| Crystal | Method | d_min(C–Rh), adsorbate C to surface Rh [Å] | d_min(H–Rh), adsorbate H to surface Rh [Å] | C-H bond length of the adsorbed species [Å] | Maximum C–C bond distance in the adsorbate [Å] |
|---|---|---|---|---|---|
| CH3CH2CH2CH2 adsorbed on Rh(211) | rev-vdW-DF2 | 2.11 | 1.89 | 1.17 | 1.53 |